With r2SCAN+rVV10, we obtain for CsCuScCl5 (C2/c) a Cs-site Vzz of 8.29 ×10²¹ V/m², a (Vxx − Vyy)/Vzz at the Cs site of 0.39, an unsigned quadrupole coupling constant (QCC) of Cs of 0.688 MHz, a highest Cs NQR frequency of 0.145 MHz, a Cu-site Vzz of -1.04 ×10²¹ V/m² and a (Vxx − Vyy)/Vzz at the Cu site of 0.23.